{"formula": "BiMnO5As", "sg": "P-1", "xc": "r2SCAN+U", "gap slope with pressure [meV/GPa]": -13.6, "theoretical gap slope with log volume [eV]": 0.78, "theoretical least direct gap slope with log volume [eV]": 0.87, "log moment slope with log volume": 0.02, "hydrostatic bulk modulus [GPa]": 57.4}
{"formula": "InCuI4", "sg": "I-4", "xc": "r2SCAN+rVV10", "field gradient Vzz (Cu) [×10²¹ V/m²]": -0.56, "field gradient's asymmetry (Cu)": 0.00, "quadrupole coupling size (Cu) [MHz]": 2.95, "highest NQR line (Cu) [MHz]": 1.48, "field gradient Vzz (In) [×10²¹ V/m²]": 0.197, "field gradient's asymmetry (In)": 0.00}
{"formula": "RhMn5Ti6", "sg": "Immm", "xc": "r²SCAN", "states at the Fermi level per eV per atom of its element (Ti 3d)": 0.41, "states at the Fermi level per eV per atom of its element (Mn 3d)": 0.78, "states at the Fermi level per eV per atom of its element (Rh 4d)": 0.15}
{"formula": "PtC2N2H8Cl2", "sg": "P-1", "xc": "r2SCAN+rVV10 shifted to the HSE06 gap", "onset of direct absorption at 1 per μm [eV]": 4.64, "theoretical onset above band gap [eV]": 1.34, "onset of direct absorption at 10 per μm [eV]": 4.80, "direct absorption at 589 nm [per μm]": 0.00, "efficiency of an ideal solar cell 0.5 μm thick by direct absorption [%]": 0.3}